DFT results

Q: What does G₀W₀@r2SCAN, before the exciton give for SrHCl [P4/nmm, No. 129]?
A: The calculated E<sub>g</sub> (G0W0, no excitonic correction) is 6.42 eV.

Task: estimate the G₀W₀@r2SCAN, before the exciton result for Ca<sub>2</sub>(AsO<sub>4</sub>)Cl [Pbcm, No. 57].
Answer: calculated E<sub>g</sub> (G0W0, no excitonic correction) 7.46 eV

Q: What does G₀W₀@r2SCAN, before the exciton give for BaTiSi3O9 [P-6c2]?
A: The calculated E<sub>g</sub> (G0W0, no excitonic correction) is 6.16 eV.

Task: estimate the G₀W₀@r2SCAN, before the exciton result for LiBO<sub>2</sub> [P4<sub>1</sub>2<sub>1</sub>2, No. 92].
Answer: calculated E<sub>g</sub> (G0W0, no excitonic correction) 11.19 eV

Q: What does G₀W₀@r2SCAN, before the exciton give for KLaMgMoO<sub>6</sub> [P2<sub>1</sub>/m, No. 11]?
A: The calculated E<sub>g</sub> (G0W0, no excitonic correction) is 4.03 eV.

Task: estimate the G₀W₀@r2SCAN, before the exciton result for Sr<sub>5</sub>As<sub>3</sub>H [P6<sub>3</sub>/mcm, No. 193].
Answer: calculated E<sub>g</sub> (G0W0, no excitonic correction) 1.67 eV

Task: estimate the G₀W₀@r2SCAN, before the exciton result for α-NaOH.
Answer: calculated E<sub>g</sub> (G0W0, no excitonic correction) 6.78 eV

Task: estimate the G₀W₀@r2SCAN, before the exciton result for rock-salt SrO [Fm-3m].
Answer: calculated E<sub>g</sub> (G0W0, no excitonic correction) 5.61 eV